Computed values

| formula | case | method | remark | result |
|---|---|---|---|---|
| Ge–H bond rupture by H2O attack on the Ge model cluster GeH(GeH3)2–H in liquid water | 2 further explicit waters, in pure water, direct path with no adduct | ωB97M-V/SMD//B3LYP-D4 | this method missed its lab check; ωB97M-V's barriers for Ge and SiGe are far above those from measured etch rates | Gibbs energy barrier at 25 °C (largest rise from the reactants or any minimum reached first) 214.8 kJ/mol; log10 of the Eyring rate per bond in s⁻¹ (25 °C, in pure water) -24.8 |
| aqueous cleavage of the Ge-Ge bond of Ge(GeH3)(OH)2-GeH3 (a cluster model of germanium) by acid hydrolysis with H3O⁺ | 3 further explicit waters, etchant at 1 mol/L, direct path with no adduct | ωB97M-V/C-PCM//B3LYP-D4 | this method missed its lab check; probably too high, as the hydronium must stay beside the bond; ωB97M-V's barriers for Ge and SiGe are far above those from measured etch rates | Gibbs energy barrier at 25 °C (largest rise from the reactants or any minimum reached first) 186.9 kJ/mol; log10 of the Eyring rate per bond in s⁻¹ (25 °C, 1 mol/L of etchant) -20.0 |